DFT results

1. monoclinic Ba₂ZnGa₂N₄ (P2₁/c): r2SCAN shear modulus 46 GPa, Young's modulus 116 GPa
2. monoclinic Cd₅Be₂O₇ (Cc): r2SCAN shear modulus 35 GPa, Young's modulus 96 GPa
3. tetragonal NaBa₂BiTe (P4/nmm): r²SCAN+rVV10 shear modulus 17 GPa, Young's modulus 43 GPa
4. orthorhombic germanium (Cmcm): r²SCAN+rVV10 shear modulus 42 GPa, Young's modulus 104 GPa [measured: Ge (Fd-3m): Young's modulus = 128 GPa; Ge (diamond cubic, Fd-3m): shear modulus = 52 GPa (300 K, square root of c44(c11-c12)/2 from single-crystal constants)]